Relaxed structures from a DFT study of interstitial Na at the Te core of the Frank partial of interstitial type in CdTe (F-43m)

They can include metastable forms and reference structures, such as a clean host or a free molecule. Learned potentials proposed many of the starting structures, and made any amorphous part.

The defect in the dipole's cell (Cd312NaTe312, net moment 1 μB), relaxed in r2SCAN:
625
Lattice="24.1519 -24.6526 0.0031 23.9229 24.6526 -0.1369 0 0 18.5481" pbc="T T T"
Cd 41.635 2.275 -0.074
Te 33.546 3.31 -0.064
Cd 35.851 5.055 -0.065
Te 28.045 7.076 -0.08
Cd 22.593 8.001 -0.063
Cd 30.722 8.095 -0.107
Te 22.669 10.852 -0.086
Cd 25.364 11.778 -0.104
Cd 17.398 12.171 -0.06
Te 17.373 15 -0.091
Cd 25.394 -22.234 -0.004
Cd 27.911 -18.441 0.002
Te 27.919 -15.624 -0.011
Cd 30.614 -14.79 0.009
Cd 22.629 -14.666 -0.017
Te 30.628 -11.971 -0.012
Te 22.628 -11.833 -0.022
Cd 33.396 -11.366 -0.02
Cd 25.299 -10.863 -0.018
Te 33.354 -8.512 -0.022
Te 25.336 -8.023 -0.024
Cd 36.13 -7.961 -0.009
Cd 19.923 -7.171 -0.028
Cd 28.041 -7.128 -0.019
Te 12.23 -5.352 -0.02
Te 36.078 -5.084 0.031
Te 19.954 -4.312 -0.034
Te 28.101 -4.277 -0.019
Cd 14.616 -3.641 -0.024
Cd 30.841 -3.444 -0.015
Cd 22.63 -3.322 -0.027
Te 6.665 -2.325 -0.006
Te 30.859 -0.556 0.015
Te 22.62 -0.463 -0.029
Cd 17.018 0.297 0.016
Cd 33.584 0.344 -0.009
Cd 25.34 0.445 -0.018
Te 3.865 1.41 -0.006
Te 17.033 3.32 0.04
Te 25.315 3.299 -0.035
Cd 19.762 4.248 -0.012
Cd 28.038 4.219 -0.044
Te 8.974 5.172 -0.03
Te 19.867 7.13 -0.042
Te 11.84 8.521 0.032
Cd 14.677 8.744 0.004
Te 14.62 11.616 -0.025
Cd 11.688 5.762 0.29
Cd 37.715 1.988 1.047
Cd 40.481 -1.379 2.02
Te 7.982 1.518 2.031
Te 43.099 -2.351 2.121
Te 10.754 -1.92 2.12
Te 40.226 -5.816 2.189
Cd 42.977 -5.157 2.175
Te 16.015 -4.686 2.228
Cd 7.995 -1.273 2.23
Cd 13.344 -0.374 2.17
Te 40.305 1.403 2.219
Cd 5.307 2.381 2.206
Cd 45.518 2.389 2.165
Te 37.387 4.511 2.233
Cd 39.941 5.773 2.153
Te 32.104 7.173 2.212
Cd 26.671 8.003 2.24
Cd 34.558 8.677 2.159
Te 26.721 10.852 2.215
Te 34.685 11.523 2.177
Cd 21.377 11.859 2.237
Cd 29.389 11.868 2.198
Te 21.406 14.695 2.208
Te 29.432 14.72 2.182
Cd 24.098 15.593 2.196
Cd 32.014 15.921 2.177
Cd 16.076 16.021 2.226
Te 24.1 18.425 2.173
Cd 26.752 19.41 2.179
Cd 24.118 23.228 2.159
Te 24.233 -23.254 2.339
Te 21.383 -19.448 2.304
Cd 24.008 -18.434 2.31
Te 15.996 -16.061 2.306
Te 31.921 -15.787 2.313
Te 23.959 -15.607 2.304
Cd 18.592 -14.892 2.296
Cd 26.62 -14.651 2.312
Te 34.681 -12.373 2.323
Te 18.635 -12.057 2.289
Cd 13.285 -11.756 2.313
Te 26.63 -11.82 2.303
Cd 29.334 -10.958 2.308
Cd 21.254 -10.932 2.293
Te 37.419 -9.06 2.305
Te 13.423 -8.917 2.322
Te 21.301 -8.085 2.288
Te 29.362 -8.12 2.301
Cd 15.94 -7.54 2.266
Cd 32.111 -7.374 2.292
Cd 23.973 -7.092 2.294
Te 8.15 -5.908 2.304
Cd 10.74 -4.737 2.281
Te 32.14 -4.506 2.305
Te 24.022 -4.243 2.288
Cd 18.567 -3.404 2.294
Cd 26.731 -3.332 2.299
Te 2.832 -2.407 2.325
Te 18.532 -0.521 2.297
Te 26.753 -0.477 2.298
Cd 29.478 0.422 2.33
Cd 21.225 0.464 2.29
Te 21.174 3.325 2.304
Te 29.442 3.287 2.275
Cd 23.911 4.215 2.286
Cd 32.139 4.27 2.25
Cd 15.807 4.575 2.337
Te 5.055 5.199 2.291
Cd 7.72 6.054 2.344
Te 23.966 7.067 2.255
Te 15.851 7.508 2.308
Cd 18.606 8.221 2.281
Te 18.645 11.076 2.258
Cd 13.334 12.73 2.294
Cd 34.922 -3.827 2.365
Te 34.899 -0.886 2.35
Te 12.952 4.41 2.409
Cd 10.529 9.452 2.386
Te 12.048 1.661 3.828
Cd 37.065 0.024 4.021
Te 39.038 -2.056 4.348
Cd 44.373 -1.424 4.448
Cd 9.334 2.305 4.364
Cd 38.905 -4.843 4.511
Te 44.26 1.384 4.463
Te 41.373 5.08 4.479
Te 35.958 7.909 4.477
Cd 30.725 8.097 4.532
Cd 38.482 9.277 4.492
Te 30.761 10.971 4.518
Cd 25.377 11.792 4.536
Cd 33.294 12.312 4.499
Te 25.426 14.636 4.513
Te 17.37 14.998 4.546
Cd 28.088 15.637 4.503
Cd 20.115 15.699 4.525
Te 20.118 18.517 4.492
Te 28.105 18.479 4.486
Cd 22.8 19.404 4.489
Te 22.847 22.232 4.466
Cd 25.59 -22.255 4.607
Te 25.31 -19.431 4.613
Cd 20.062 -18.52 4.62
Cd 27.95 -18.469 4.62
Te 19.99 -15.706 4.616
Te 27.93 -15.645 4.62
Cd 30.623 -14.805 4.63
Cd 22.623 -14.66 4.617
Te 14.686 -12.532 4.627
Te 30.627 -11.981 4.623
Te 22.623 -11.827 4.615
Cd 33.38 -11.32 4.631
Cd 17.239 -11.234 4.608
Cd 25.295 -10.858 4.617
Te 9.5 -9.499 4.632
Te 33.35 -8.48 4.621
Te 17.331 -8.386 4.589
Cd 12.027 -8.142 4.646
Te 25.335 -8.018 4.615
Cd 36.133 -7.955 4.63
Cd 19.925 -7.184 4.609
Cd 28.041 -7.124 4.618
Cd 6.787 -5.054 4.621
Te 19.971 -4.324 4.6
Te 28.099 -4.273 4.62
Cd 14.692 -3.918 4.594
Cd 30.842 -3.445 4.625
Cd 22.644 -3.321 4.607
Te 6.83 -2.223 4.618
Cd 4.137 -1.384 4.612
Te 14.585 -1.086 4.649
Te 22.647 -0.464 4.597
Cd 33.584 0.342 4.63
Cd 17.083 0.363 4.601
Cd 25.362 0.448 4.616
Te 4.1 1.439 4.588
Cd 41.609 2.28 4.558
Te 25.328 3.302 4.6
Te 33.542 3.309 4.575
Cd 19.738 4.244 4.618
Cd 28.048 4.224 4.593
Te 9.078 5.102 4.608
Cd 35.848 5.051 4.574
Te 19.881 7.129 4.593
Te 28.049 7.081 4.559
Cd 22.603 8.004 4.577
Cd 14.659 8.749 4.619
Te 22.685 10.858 4.553
Te 14.609 11.616 4.61
Cd 17.388 12.167 4.575
Te 12.148 -5.303 4.66
Te 36.079 -5.076 4.669
Cd 11.317 -1.212 4.705
Te 30.858 -0.557 4.655
Te 16.997 3.343 4.653
Te 11.848 8.38 4.669
Cd 11.888 5.556 4.783
Cd 37.706 1.988 5.702
Cd 40.476 -1.38 6.664
Te 40.225 -5.818 6.828
Cd 42.976 -5.159 6.814
Te 43.094 -2.353 6.765
Na 13.045 0.902 6.818
Cd 45.532 2.386 6.755
Cd 39.942 5.777 6.794
Cd 34.559 8.675 6.8
Te 34.685 11.522 6.818
Cd 29.397 11.888 6.836
Te 21.41 14.697 6.843
Te 29.453 14.744 6.822
Cd 24.102 15.596 6.83
Cd 32.033 15.969 6.807
Te 24.108 18.427 6.805
Cd 26.761 19.411 6.796
Cd 24.134 23.223 6.768
Te 24.248 -23.258 6.878
Te 21.387 -19.451 6.93
Cd 24.012 -18.436 6.918
Te 31.931 -15.804 6.934
Te 23.959 -15.609 6.929
Cd 18.59 -14.887 6.933
Cd 26.619 -14.651 6.926
Te 34.681 -12.368 6.945
Te 18.632 -12.052 6.933
Cd 13.287 -11.767 6.946
Te 26.629 -11.821 6.933
Cd 29.332 -10.957 6.936
Cd 21.252 -10.93 6.935
Te 37.419 -9.061 6.943
Te 21.298 -8.082 6.932
Te 29.36 -8.12 6.937
Cd 15.968 -7.589 6.935
Cd 32.109 -7.373 6.947
Cd 23.971 -7.088 6.932
Te 8.196 -5.848 6.934
Te 16.07 -4.739 6.917
Te 32.138 -4.506 6.948
Te 24.019 -4.238 6.933
Cd 18.597 -3.392 6.917
Cd 26.729 -3.329 6.939
Te 2.852 -2.405 6.91
Te 18.577 -0.512 6.896
Te 26.75 -0.474 6.944
Cd 21.261 0.466 6.912
Te 40.303 1.402 6.862
Te 8.158 1.54 6.886
Cd 5.446 2.382 6.896
Te 21.192 3.329 6.92
Te 29.442 3.288 6.916
Cd 23.924 4.224 6.916
Cd 32.139 4.27 6.892
Te 37.386 4.517 6.874
Cd 15.697 4.6 6.944
Te 5.079 5.192 6.931
Cd 7.748 6.03 6.902
Te 23.973 7.076 6.898
Te 32.104 7.174 6.852
Te 15.856 7.513 6.926
Cd 26.678 8.013 6.878
Cd 18.609 8.219 6.906
Cd 10.536 9.461 6.942
Te 26.731 10.863 6.856
Te 18.648 11.075 6.89
Cd 21.378 11.862 6.869
Cd 13.336 12.727 6.933
Cd 16.076 16.02 6.864
Te 15.995 -16.058 6.952
Te 13.434 -8.928 6.953
Cd 10.73 -4.513 6.975
Cd 34.921 -3.829 7.005
Cd 8.1 -1.289 6.963
Te 34.894 -0.889 6.991
Cd 29.476 0.422 6.969
Te 12.908 4.13 7.003
Te 10.854 -1.694 7.332
Cd 37.061 0.025 8.657
Te 14.666 -0.911 8.846
Te 39.029 -2.062 8.988
Cd 11.843 5.691 9.041
Cd 38.901 -4.849 9.149
Cd 44.393 -1.425 9.078
Te 3.974 1.426 9.129
Te 44.291 1.384 9.073
Te 41.383 5.074 9.111
Te 35.96 7.912 9.119
Cd 38.479 9.291 9.136
Cd 33.294 12.329 9.134
Cd 28.078 15.624 9.141
Te 20.126 18.518 9.128
Te 28.078 18.463 9.12
Cd 22.808 19.41 9.121
Te 22.872 22.238 9.088
Cd 25.481 -22.243 9.188
Te 25.289 -19.419 9.239
Cd 20.068 -18.518 9.249
Cd 27.925 -18.449 9.225
Te 27.923 -15.631 9.243
Cd 30.619 -14.798 9.229
Cd 22.627 -14.664 9.246
Cd 25.296 -10.859 9.249
Cd 6.765 -5.106 9.245
Cd 14.651 -3.768 9.162
Te 6.738 -2.281 9.221
Cd 4.069 -1.391 9.245
Cd 17.17 0.349 9.242
Cd 41.639 2.275 9.183
Te 17.052 3.336 9.208
Te 25.32 3.304 9.241
Te 33.545 3.31 9.215
Cd 28.042 4.224 9.232
Cd 19.783 4.258 9.234
Cd 35.851 5.053 9.217
Te 19.875 7.137 9.232
Te 28.049 7.082 9.198
Cd 22.601 8.009 9.216
Cd 30.724 8.103 9.17
Cd 14.683 8.746 9.23
Te 22.676 10.86 9.192
Te 30.764 10.978 9.154
Te 14.621 11.614 9.249
Cd 25.371 11.788 9.175
Cd 17.399 12.169 9.206
Te 25.416 14.631 9.152
Te 17.374 14.998 9.183
Cd 20.119 15.7 9.161
Te 19.992 -15.704 9.251
Te 14.677 -12.518 9.276
Te 30.626 -11.977 9.252
Te 22.626 -11.831 9.25
Cd 33.391 -11.36 9.28
Cd 17.242 -11.247 9.262
Te 9.503 -9.48 9.263
Te 33.351 -8.509 9.263
Te 17.344 -8.398 9.264
Cd 12.04 -8.135 9.266
Te 25.333 -8.019 9.251
Cd 36.128 -7.963 9.268
Cd 19.928 -7.171 9.252
Cd 28.039 -7.124 9.255
Te 12.186 -5.296 9.267
Te 36.075 -5.085 9.308
Te 19.963 -4.309 9.251
Te 28.099 -4.273 9.258
Cd 30.84 -3.441 9.264
Cd 22.64 -3.316 9.254
Te 30.858 -0.554 9.294
Te 22.628 -0.458 9.253
Cd 33.584 0.344 9.271
Cd 25.348 0.449 9.261
Te 9.06 5.196 9.266
Te 11.855 8.465 9.264
Cd 9.174 2.426 9.396
Cd 37.724 1.983 10.336
Te 11.839 1.982 10.98
Cd 40.481 -1.38 11.293
Cd 13.589 -0.49 11.311
Cd 42.973 -5.161 11.447
Te 43.1 -2.354 11.39
Cd 45.517 2.384 11.39
Cd 39.95 5.77 11.425
Cd 34.559 8.689 11.437
Cd 32.034 15.968 11.447
Te 24.099 18.421 11.443
Cd 26.753 19.405 11.438
Cd 24.121 23.228 11.414
Te 24.233 -23.254 11.511
Te 40.223 -5.827 11.465
Te 15.996 -4.651 11.511
Te 10.824 -1.71 11.52
Cd 8.001 -1.361 11.548
Te 7.672 1.426 11.515
Te 40.324 1.403 11.486
Cd 5.038 2.423 11.519
Cd 32.139 4.274 11.528
Te 12.984 4.491 11.451
Cd 15.938 4.526 11.536
Te 37.394 4.511 11.51
Te 23.966 7.07 11.536
Te 32.106 7.179 11.488
Cd 26.672 8.009 11.516
Cd 18.574 8.19 11.546
Te 26.728 10.859 11.493
Te 18.621 11.047 11.53
Te 34.687 11.538 11.452
Cd 21.355 11.844 11.509
Cd 29.395 11.885 11.473
Te 21.396 14.682 11.482
Te 29.453 14.741 11.458
Cd 24.088 15.587 11.469
Cd 16.068 16.009 11.501
Te 21.379 -19.452 11.565
Te 29.173 -19.419 11.561
Cd 24.001 -18.433 11.556
Te 16.004 -16.065 11.582
Te 31.907 -15.748 11.571
Te 23.958 -15.607 11.564
Cd 18.597 -14.89 11.575
Cd 26.617 -14.648 11.558
Te 34.684 -12.437 11.592
Te 18.64 -12.055 11.582
Te 26.628 -11.819 11.567
Cd 13.281 -11.726 11.593
Cd 29.332 -10.958 11.569
Cd 21.259 -10.93 11.57
Te 37.412 -9.08 11.58
Te 13.414 -8.882 11.604
Te 21.302 -8.083 11.571
Te 29.362 -8.12 11.571
Cd 15.936 -7.511 11.553
Cd 32.111 -7.374 11.575
Cd 23.974 -7.091 11.572
Te 8.193 -5.849 11.566
Cd 10.758 -4.569 11.583
Te 32.14 -4.506 11.583
Te 24.02 -4.241 11.572
Cd 34.922 -3.828 11.642
Cd 18.565 -3.398 11.567
Cd 26.729 -3.33 11.577
Te 2.839 -2.409 11.564
Te 34.901 -0.887 11.63
Te 18.534 -0.51 11.592
Te 26.748 -0.475 11.581
Cd 29.473 0.424 11.607
Cd 21.233 0.466 11.574
Te 21.171 3.329 11.57
Te 29.442 3.29 11.553
Cd 23.911 4.218 11.559
Cd 7.684 6.112 11.55
Te 15.801 7.451 11.567
Cd 10.543 9.372 11.633
Cd 13.326 12.71 11.567
Cd 37.064 0.023 13.306
Te 39.041 -2.058 13.623
Cd 44.376 -1.421 13.713
Te 44.289 1.388 13.716
Te 35.962 7.911 13.749
Te 22.852 22.233 13.724
Cd 38.906 -4.845 13.784
Cd 41.637 2.277 13.82
Te 33.546 3.31 13.849
Cd 35.854 5.051 13.849
Te 41.38 5.076 13.751
Te 28.048 7.08 13.834
Cd 30.723 8.103 13.805
Cd 38.487 9.282 13.762
Te 22.668 10.85 13.827
Te 30.764 10.978 13.79
Cd 25.364 11.781 13.809
Cd 17.355 12.131 13.847
Cd 33.293 12.334 13.769
Te 25.41 14.624 13.787
Te 17.351 14.965 13.819
Cd 28.073 15.615 13.775
Cd 20.095 15.684 13.797
Te 20.111 18.505 13.763
Te 28.075 18.454 13.757
Cd 22.793 19.403 13.756
Cd 25.387 -22.246 13.867
Te 25.266 -19.419 13.883
Cd 20.067 -18.523 13.889
Cd 27.898 -18.438 13.882
Te 20 -15.709 13.89
Te 27.907 -15.621 13.887
Cd 30.597 -14.782 13.888
Cd 22.632 -14.663 13.886
Te 14.692 -12.526 13.892
Te 30.625 -11.963 13.891
Te 22.63 -11.83 13.889
Cd 33.393 -11.351 13.895
Cd 17.236 -11.204 13.89
Cd 25.3 -10.862 13.89
Te 9.503 -9.473 13.904
Te 33.353 -8.504 13.891
Te 17.315 -8.352 13.883
Cd 12.015 -8.071 13.919
Te 25.337 -8.022 13.889
Cd 36.132 -7.963 13.903
Cd 19.92 -7.176 13.886
Cd 28.043 -7.128 13.892
Cd 6.768 -5.129 13.894
Te 36.08 -5.084 13.942
Te 19.953 -4.314 13.884
Te 28.1 -4.276 13.895
Cd 14.651 -3.804 13.852
Cd 30.84 -3.444 13.9
Cd 22.63 -3.32 13.887
Te 6.77 -2.305 13.887
Cd 4.1 -1.406 13.883
Te 14.511 -0.955 13.885
Te 30.856 -0.556 13.929
Te 22.626 -0.462 13.892
Cd 33.581 0.343 13.903
Cd 17.084 0.363 13.908
Cd 25.347 0.446 13.898
Te 3.866 1.409 13.855
Cd 8.795 2.299 13.898
Te 16.996 3.338 13.921
Te 25.318 3.3 13.877
Cd 19.758 4.244 13.894
Cd 28.04 4.222 13.868
Te 8.879 5.115 13.888
Cd 11.67 5.338 13.94
Te 19.854 7.124 13.87
Cd 22.586 7.998 13.851
Te 11.812 8.215 13.916
Cd 14.609 8.688 13.89
Te 14.577 11.554 13.885
Te 12.12 -5.226 13.954
Te 11.584 1.85 14.063
Cd 11.435 -1.017 14.152
Cd 37.731 1.983 14.984
Cd 40.486 -1.379 15.934
Te 43.106 -2.351 16.036
Cd 24.107 23.224 16.043
Te 40.227 -5.825 16.1
Cd 42.977 -5.158 16.086
Te 40.334 1.404 16.129
Cd 45.488 2.384 16.052
Te 37.395 4.515 16.146
Cd 39.951 5.776 16.067
Te 32.105 7.174 16.122
Cd 34.558 8.68 16.067
Te 26.724 10.854 16.127
Te 34.686 11.528 16.083
Cd 21.354 11.843 16.144
Cd 29.391 11.878 16.109
Te 21.391 14.681 16.115
Te 29.444 14.733 16.095
Cd 24.082 15.585 16.102
Cd 16.071 16.012 16.136
Cd 32.027 15.954 16.09
Te 24.087 18.419 16.077
Cd 26.743 19.395 16.074
Te 24.2 -23.258 16.206
Te 21.373 -19.452 16.21
Te 29.162 -19.402 16.212
Cd 23.994 -18.429 16.206
Te 16.001 -16.059 16.22
Te 31.903 -15.732 16.214
Te 23.957 -15.604 16.209
Cd 18.596 -14.887 16.204
Cd 26.617 -14.649 16.216
Te 34.685 -12.422 16.205
Te 18.636 -12.051 16.2
Cd 13.287 -11.757 16.203
Te 26.63 -11.819 16.211
Cd 29.334 -10.96 16.215
Cd 21.257 -10.932 16.208
Te 37.415 -9.077 16.215
Te 13.438 -8.917 16.197
Te 21.299 -8.084 16.203
Te 29.363 -8.122 16.211
Cd 15.937 -7.493 16.209
Cd 32.112 -7.38 16.211
Cd 23.972 -7.093 16.206
Te 8.178 -5.868 16.224
Te 15.986 -4.638 16.209
Te 32.14 -4.512 16.218
Te 24.016 -4.243 16.204
Cd 18.554 -3.394 16.196
Cd 26.726 -3.333 16.212
Te 2.82 -2.421 16.184
Cd 8.035 -1.429 16.247
Te 18.511 -0.511 16.222
Te 26.747 -0.478 16.217
Cd 29.472 0.422 16.243
Cd 21.209 0.455 16.203
Te 7.591 1.37 16.198
Cd 5.006 2.445 16.205
Te 21.168 3.321 16.21
Te 29.44 3.287 16.188
Cd 23.907 4.213 16.194
Cd 32.138 4.271 16.162
Cd 7.674 6.133 16.211
Te 23.962 7.066 16.167
Te 15.802 7.466 16.217
Cd 26.668 8.004 16.15
Cd 18.576 8.194 16.192
Cd 10.539 9.389 16.189
Te 18.62 11.049 16.166
Cd 13.33 12.712 16.208
Cd 10.7 -4.5 16.311
Cd 34.921 -3.833 16.276
Te 34.893 -0.894 16.261
Cd 15.881 4.542 16.293
Te 12.931 4.576 16.482
Te 10.761 -1.7 16.7
Te 11.939 2.006 16.976
Cd 37.061 0.021 17.922
Cd 9.272 2.412 18.162
Te 39.035 -2.058 18.257
Te 14.461 -0.822 18.253
Cd 38.904 -4.846 18.419
Cd 44.393 -1.422 18.358
Te 44.289 1.388 18.389
Te 41.38 5.074 18.392
Te 35.96 7.913 18.385
Cd 38.481 9.291 18.4
Te 30.761 10.969 18.426
Cd 33.292 12.314 18.405
Te 25.401 14.619 18.421
Cd 28.063 15.607 18.411
Cd 20.119 15.701 18.436
Te 28.046 18.443 18.4
Te 20.124 18.52 18.402
Cd 22.807 19.411 18.401
Te 22.872 22.24 18.378
Te 25.272 -19.41 18.528
Cd 20.066 -18.519 18.534
Te 19.994 -15.706 18.526
Te 14.675 -12.518 18.533
Cd 17.236 -11.235 18.519
Te 9.5 -9.499 18.541
Te 17.334 -8.386 18.505
Cd 12.048 -8.178 18.525
Cd 6.735 -5.139 18.534
Cd 4.019 -1.405 18.521
